{"formula": "ordered Cs₀.₇₅Rb₀.₂₅Hg", "sg": "P1, No. 1", "xc": "DFT (r2SCAN)", "average distance between Rb and its 13 nearest neighbours [Å]": 4.230}